MgSiO3 [C2/m] | GGA-PBEsol (remark: doubtful: it includes the strain energy of another functional's geometry) | energy of formation -2.79 eV per atom [experiment: MgSiO3 (enstatite (orthorhombic), Pbca): formation enthalpy -1546.8 kJ/mol (298.15 K)]
KFeF4 [Cmcm] | PBE+U | largest spin moment on one atom 4.410 μB
ordered Hg0.5Cd0.5Se [P3m1], at 2 GPa | Stillinger-Weber (force field) | lowest optical phonon at the zone centre (negative if imaginary) 59.33 cm⁻¹
rutile HfO2 | LDA | theoretical band gap 3.88 eV [experiment: HfO2 (phase not stated): band gap 5.5 eV (bulk)]
Ga4TeSe2S [P3m1], +3% biaxial strain in the (0001) plane | PBE+D3(BJ) | energy relative to the unstrained cell 13.09 meV/atom | mean in-plane stress, positive in tension 2.727 GPa
RbLaRu2O6 [P4/mmm] | GGA-PBE | volume 12.6 Å³ per atom
SnZnSSe [P-6m2] | r²SCAN | theoretical band gap 1.06 eV
MgZn2 [C2/c] | GGA-PBE (remark: doubtful: it includes the strain energy of another functional's geometry) | energy of formation -0.01 eV per atom [experiment: MgZn2 (ε): formation enthalpy -32.7 kJ/mol]
PbZrO3 [Pnma], +3% uniaxial strain along [010] | mBJ | theoretical smallest direct gap 3.646 eV
Bi [P63/mmc] | GGA-PBE (remark: doubtful) | resistivity times mean free path, ρλ (along c) 8.411 10⁻¹⁶ Ω m²
KScTi2O6 [P4/mmm] | optB88-vdW (remark: doubtful: it includes the strain energy of another functional's geometry) | energy of formation -3.12 eV per atom
ordered KCl0.5Br0.5 [P4/mmm] | GGA-PBE | density 2.627 g/cm³ | mean distance to the nearest neighbour 3.393 Å | lattice constant a 3.940 Å | lattice constant c 7.883 Å | mean distance from the K site to its 14 nearest neighbours 3.639 Å